Calculated properties

[harmonic transition-state theory on r²SCAN+rVV10//rev-vdW-DF2] elementary step HCOOH(ad) → COOH(ad) + H(ad) on acac-modified Mo(321) (ligand density 1.8 nm⁻²), 1.67 nm² cell, acac: acetylacetonate (remark: the same calculation in rev-vdW-DF2 missed its lab check on clean surfaces' barriers; the layer has a lower arrangement that the search missed): base-10 logarithm of the forward reaction rate constant in s⁻¹ at 200 °C = 11.5, base-10 logarithm of the forward reaction rate constant in s⁻¹ at 300 °C = 11.7, base-10 logarithm of the forward reaction rate constant in s⁻¹ at 400 °C = 11.9, log10 kb (s⁻¹ per site, unit coverages) at 300 °C = 2.4
[harmonic transition-state theory on rev-vdW-DF2] Ir(acac)3* → Ir(acac)2* + acac* on B-precovered Ir(211) (2.2 B/nm²), 1.82 nm² cell, acac: acetylacetonate (remark: this method missed its lab check on clean surfaces' barriers; DFT didn't follow the whole path; may be too fast, as any rise to the separated fragments isn't counted): base-10 logarithm of the forward reaction rate constant in s⁻¹ at 200 °C = 5.6, base-10 logarithm of the forward reaction rate constant in s⁻¹ at 300 °C = 6.7, base-10 logarithm of the forward reaction rate constant in s⁻¹ at 400 °C = 7.5, log10 of the probability of reaction per surface impingement from the gas at 300 °C = 0.0
[harmonic transition-state theory on optB88-vdW//rev-vdW-DF2] CH3N(CH3)CH2CHN(CH3)CH3(a) → CH3N(CH3)CHCH2(a) + N(CH3)2(a) at the Al-terminated NiAl(100) surface (remark: the same calculation in rev-vdW-DF2 missed its lab check on barriers): base-10 logarithm of the forward reaction rate constant in s⁻¹ at 200 °C = 7.1, base-10 logarithm of the forward reaction rate constant in s⁻¹ at 300 °C = 8.3, base-10 logarithm of the forward reaction rate constant in s⁻¹ at 400 °C = 9.2, log10 kb (s⁻¹ per site, unit coverages) at 300 °C = -7.3
[harmonic transition-state theory on RPBE//rev-vdW-DF2] elementary step HCOOH(ad) → HCOO(ad) + H(ad) on acac-modified Rh(111) (ligand density 1.3 nm⁻²), 1.57 nm² cell, acac: acetylacetonate: base-10 logarithm of the forward reaction rate constant in s⁻¹ at 200 °C = 11.4, base-10 logarithm of the forward reaction rate constant in s⁻¹ at 300 °C = 11.8, base-10 logarithm of the forward reaction rate constant in s⁻¹ at 400 °C = 12.1, log10 kb (s⁻¹ per site, unit coverages) at 300 °C = 7.9